DFT results

We ran DFT-HSE06 on B on In's site in InAl7N8 in Cm (an ordered alloy) and found that its distance from the B atom to its nearest neighbour, N (charge +2) is 1.51 Å, its displacement of the B atom from the lattice site (charge +2) is 0.40 Å, its distance from the B atom to its nearest neighbour, N (charge 0) is 1.66 Å and its displacement of the B atom from the lattice site (charge 0) is 0.02 Å.